## CaCuMg$_6$O$_8$ (P4/mmm)
r2SCAN+U results
spin polarisation of current: -100 %

## Ce3Th3O11 (Pm)
r2SCAN+U results
spin polarisation of current: 100 %

## Sr$_2$CoScAsO$_3$ (P4/nmm)
DFT (r2SCAN) results
spin polarisation of current: 45 %

## K3PbPu3Se8 (R-3m)
r2SCAN+rVV10 results
spin polarisation of current: 100 %